DFT results

Task: estimate the SevenNet-0 (machine-learned potential) result for BrO₆PtRb (P312).
Answer: compression modulus 52 GPa

Q: What does PBEsol+D3 give for MgAl2Se4 (R-3m)?
A: The volume per atom is 24 Å3/atom.

Q: What does r2SCAN meta-GGA give for O₄SnV (I4₁md)?
A: The ΔEf is -2.2 eV atom⁻¹.

Task: estimate the HSE06 hybrid DFT result for Sn2GeSi (I-42d).
Answer: volume per atom 28 Å3/atom

Q: What does r2SCAN meta-GGA give for Pd₂Sc₃Zn (P4/mmm)?
A: The ΔEf is -0.8 eV atom⁻¹.

Task: estimate the HSE06 hybrid DFT result for HInO₂ (R3m).
Answer: lattice parameter a 3.322 Å, c lattice constant 13.99 Å, ρ 5.511 g/cm³ and average nearest-neighbor distance 1.431 Å
Experiment gives HInO2 (Pmn21) a density of 6.25 g/cm³ (X-ray density).

Q: What does DFT (PBEsol) give for BaNbO₆Sb (Cm)?
A: The minimum optical phonon frequency ω_min at the Γ point (imaginary modes negative) is 83.16 cm⁻¹, the one-third of the trace of the high-frequency dielectric tensor is 4.030 and the long-wavelength index of refraction (isotropic average) is 2.007.

Task: estimate the SCAN result for cubic rubidium calcium bromide.
Answer: theoretical min. direct gap 5.089 eV

Task: estimate the DFT (PBEsol) result for BaTiMnSb2O (Pmmm) (remark: without LO-TO splitting).
Answer: top zone-centre optical mode 453 cm⁻¹

Task: estimate the DFT (PBEsol) result for Ca₂MgO₃ (Immm) (pressure: 3 GPa).
Answer: low-frequency dielectric constant 25

Q: What does HSE12 give for BeMgS₄Zn₂ (R3m)?
A: The theoretical VBM–CBM gap is 4.3 eV.

Q: What does MACE-MPA-0 (machine-learned potential) give for La2AlSi (Pmc21) (remark: without LO-TO splitting)?
A: The top zone-centre optical mode is 284 cm⁻¹.

Q: What does PET-OMat-S (machine-learned potential) give for As₃Ga₅NP (Cm)?
A: The shear modulus (VRH average) is 47.16 GPa, the Young's modulus (Voigt–Reuss–Hill average) is 116.1 GPa, the Poisson's ratio from the Hill-averaged bulk and shear moduli is 0.231, the empirical-model Hv is 7.121 GPa, the speed of sound (longitudinal, polycrystalline) is 5.156 km s⁻¹ and the transverse acoustic velocity vT in polycrystalline form is 3.051 km s⁻¹.

Q: What does r2SCAN meta-GGA give for Al₄AsB₂N₄P (Cm)?
A: The ρ is 3.539 g/cm³, the average nearest-neighbor distance is 1.788 Å, the lattice parameter a is 5.647 Å, the lattice parameter b is 9.221 Å, the c lattice constant is 5.646 Å and the β angle of the conventional unit cell is 111.5 degrees.

Q: What does PET-OMAD-S (machine-learned potential) give for B₆TaW₂ (R-3m) (-1% strain applied along the [11-20] axis) (remark: without LO-TO splitting)?
A: The top zone-centre optical mode is 900 cm⁻¹.

Task: estimate the r2SCAN meta-GGA result for MoS₄Sn (I-4).
Answer: theoretical VBM–CBM gap 0.2 eV